DFT results

formula  system  functional  remark  change in vacuum level on adsorption (after minus before) [eV]
bare monoclinic-phase HfO2 (001) substrate  reacted SiF4 (split into F3Si (on Hf and O) and F (on Hf)), coverage = 0.95/nm2  r2SCAN on r2SCAN+rVV10 geometries  the surface is metastable, as it has a lower form; other products may be lower  0.26